{"formula": "Al2CuCo2", "sg": "#160", "xc": "PET-OMat-S (machine-learned potential)", "formation energy [eV/atom]": 0.01}
{"formula": "calcite-type VBO3", "case": "spins ferromagnetic", "xc": "PBE", "formation energy [eV/atom]": -2.29}